First-principles data

Si(111):H with one H per top Si, etch step (*Si)Ge(OH)3 + H2O(g) → *SiH + Ge(OH)4(g) (H2O breaking the last Ge-Si back bond), 1.15 nm² slab cell by rev-vdW-DF2//r2SCAN+rVV10 (remark: r2SCAN+rVV10 missed its lab check on barriers) → activation barrier relative to the adsorbed state 1.94 eV, energy of the TS referenced to the separated reactants 1.48 eV, reverse reaction barrier with the products still adsorbed 1.40 eV
GaN(10-10), with one NH2 on each top Ga and one H on each top N, reaction N-GaMe2* + H → N-GaMe(CH2)* + H2 (hydrogen abstraction by a radical; following N-H* + GaMe3 → N-GaMe2* + CH4; the grafted Ga is bonded to one N and one NH2 of the surface), 0.99 nm² cell by HSE06-D3(BJ)//r2SCAN+rVV10 (remark: not checked against measurements) → activation barrier relative to the adsorbed state 0.29 eV, apparent barrier referenced to separated reactants 0.25 eV, reverse activation barrier measured from the adsorbed final state 0.38 eV, overall kinetic barrier for reaction and desorption (largest cumulative climb between any state and a later one) 0.29 eV